NdNiAl in P-62m
functional: r²SCAN
nearest neighbours (Ni–Al): 2.58 Å
nearest neighbours (Nd–Ni): 2.92 Å

Y6Ge2TeSe3 in C2/m
functional: r2SCAN+rVV10
nearest neighbours (Y–Ge): 2.82 Å
nearest neighbours (Y–Se): 2.85 Å
nearest neighbours (Y–Te): 3.04 Å

NiAu3Bi8 in R-3
functional: r2SCAN+rVV10
nearest neighbours (Ni–Bi): 2.67 Å
nearest neighbours (Au–Bi): 2.82 Å

monoclinic Rb3ZnB5O10 in P21/c
functional: r²SCAN
nearest neighbours (B–O): 1.34 Å
nearest neighbours (Zn–O): 1.94 Å
nearest neighbours (Rb–O): 2.78 Å

monoclinic ordered Sr0.5Ca0.5LaSe2 in P2/m
functional: r2SCAN+rVV10
nearest neighbours (Ca–Se): 2.99 Å
nearest neighbours (La–Se): 3.03 Å
nearest neighbours (Sr–Se): 3.04 Å

KTlFe2Cl8 in C2/m
functional: r2SCAN+U+rVV10
nearest neighbours (Fe–Cl): 2.21 Å
nearest neighbours (K–Cl): 3.16 Å
nearest neighbours (Tl–Cl): 3.20 Å

CsKMnCl4 in P21/m
functional: r2SCAN+U+rVV10
nearest neighbours (Mn–Cl): 2.33 Å
nearest neighbours (K–Cl): 3.15 Å
nearest neighbours (Cs–Cl): 3.36 Å

monoclinic Na3Tl3FeBr8 in C2/m
functional: r2SCAN+U+rVV10
nearest neighbours (Fe–Br): 2.68 Å
nearest neighbours (Na–Br): 2.93 Å
nearest neighbours (Tl–Br): 3.27 Å

triclinic C18H21N in P-1
functional: r2SCAN+rVV10
nearest neighbours (C–H): 1.08 Å
nearest neighbours (C–N): 1.16 Å
nearest neighbours (C–C): 1.39 Å

orthorhombic Zr2Cu2Al3 in Cmcm
functional: r²SCAN
nearest neighbours (Cu–Al): 2.41 Å
nearest neighbours (Zr–Cu): 2.84 Å
nearest neighbours (Zr–Al): 2.89 Å

cubic Zn3Cr4PaO12 in Im-3
functional: r2SCAN+U
nearest neighbours (Cr–O): 1.94 Å
nearest neighbours (Zn–O): 2.02 Å
nearest neighbours (Pa–O): 2.51 Å

orthorhombic YSnBi in Cmcm
functional: r2SCAN+rVV10
nearest neighbours (Sn–Sn): 2.94 Å
nearest neighbours (Bi–Bi): 3.15 Å
nearest neighbours (Y–Sn): 3.23 Å

trigonal AgNi2S3 in P-3m1
functional: r²SCAN
nearest neighbours (Ni–S): 2.18 Å
nearest neighbours (Ag–Ni): 2.71 Å

monoclinic BaPd3Si2 in C2/m
functional: r²SCAN
nearest neighbours (Pd–Si): 2.35 Å
nearest neighbours (Ba–Si): 3.36 Å

K2RuW3O12 in R-3m
functional: r²SCAN
nearest neighbours (W–O): 1.87 Å
nearest neighbours (Ru–O): 1.96 Å
nearest neighbours (K–O): 2.99 Å

orthorhombic LiTiF5 in Immm
functional: r²SCAN
nearest neighbours (Ti–F): 1.84 Å
nearest neighbours (Li–F): 1.85 Å

tetragonal Zr2TaGa2 in P4/mbm
functional: r²SCAN
nearest neighbours (Ga–Ga): 2.52 Å
nearest neighbours (Zr–Ga): 2.71 Å
nearest neighbours (Ta–Ga): 2.81 Å

tetragonal Pd2OF2 in I41/amd
functional: r²SCAN
nearest neighbours (Pd–O): 1.99 Å
nearest neighbours (Pd–F): 2.03 Å

monoclinic Cu3Ag in C2/m
functional: r²SCAN
nearest neighbours (Cu–Cu): 2.48 Å
nearest neighbours (Cu–Ag): 2.63 Å

monoclinic Ba7SrPt3 in Cm
functional: r2SCAN+rVV10
nearest neighbours (Sr–Pt): 3.04 Å
nearest neighbours (Ba–Pt): 3.07 Å

TiMnFeSi in F-43m
functional: r²SCAN
nearest neighbours (Mn–Si): 2.47 Å
nearest neighbours (Ti–Fe): 2.47 Å
nearest neighbours (Ti–Mn): 2.47 Å

monoclinic Zr5TaRh6 in C2/m
functional: r²SCAN
nearest neighbours (Ta–Rh): 2.65 Å
nearest neighbours (Zr–Rh): 2.70 Å

monoclinic Sr2SnSe2S2 in P21/m
functional: r2SCAN+rVV10
nearest neighbours (Sn–S): 2.40 Å
nearest neighbours (Sn–Se): 2.48 Å
nearest neighbours (Sr–S): 3.06 Å

tetragonal LaRhPtAs2 in P4/nmm
functional: r²SCAN
nearest neighbours (Pt–As): 2.50 Å
nearest neighbours (Rh–As): 2.54 Å
nearest neighbours (La–Rh): 3.31 Å

rhombohedral Mn3Cr3S8 in R-3m
functional: r²SCAN
nearest neighbours (Mn–S): 2.37 Å
nearest neighbours (Cr–S): 2.41 Å

triclinic C9H5ClN2OS in P-1
functional: r2SCAN+rVV10
nearest neighbours (C–H): 1.08 Å
nearest neighbours (C–N): 1.16 Å
nearest neighbours (C–O): 1.36 Å
nearest neighbours (C–C): 1.38 Å
nearest neighbours (C–S): 1.73 Å
nearest neighbours (C–Cl): 1.74 Å

Rb2CdUSe4 in P2/m
functional: r2SCAN+rVV10
nearest neighbours (U–Se): 2.83 Å
nearest neighbours (Cd–Se): 2.86 Å
nearest neighbours (Rb–Se): 3.34 Å

cubic HfVCr4 in F-43m
functional: r²SCAN
nearest neighbours (Cr–Cr): 2.42 Å
nearest neighbours (Hf–Cr): 2.85 Å
nearest neighbours (V–Cr): 2.85 Å

monoclinic Ca2ZnRhO6 in P21/c
functional: r²SCAN
nearest neighbours (Rh–O): 1.93 Å
nearest neighbours (Zn–O): 2.03 Å
nearest neighbours (Ca–O): 2.31 Å

monoclinic C12H8Br2O4S2 in C2/c
functional: r2SCAN+rVV10
nearest neighbours (C–H): 1.09 Å
nearest neighbours (C–O): 1.35 Å
nearest neighbours (C–C): 1.37 Å
nearest neighbours (C–S): 1.72 Å
nearest neighbours (C–Br): 1.87 Å

monoclinic PbLuF5 in C2/c
functional: r²SCAN
nearest neighbours (Lu–F): 2.20 Å
nearest neighbours (Pb–F): 2.57 Å

cubic TiPdCuIn in F-43m
functional: r²SCAN
nearest neighbours (Pd–In): 2.73 Å
nearest neighbours (Ti–Cu): 2.73 Å
nearest neighbours (Ti–Pd): 2.73 Å